[HSE06-D3//r²SCAN+rVV10] SiH2Cl2 adsorbed on GaN(10-10), with one F on each top Ga and one H on each top N, coverage 1.01 per nm², reacted: split into SiH2FCl (with F from the surface, unbound) and Cl (on Ga), 1 Si-Cl bond opened (remark: not checked against measurements; other products may be lower): reactive adsorption energy relative to the gas-phase molecule (negative = exothermic) = -1.41 eV
[HSE06-D3//r²SCAN+rVV10] ZrCl4 adsorbed on Si(111), with one OH on each top Si atom, coverage 0.87 per nm², reacted: split into ZrCl3 (on O) and Cl (unbound), 1 Zr-Cl bond opened (remark: not checked against measurements; an idealized termination; other products may be lower): reactive adsorption energy relative to the gas-phase molecule (negative = exothermic) = -1.62 eV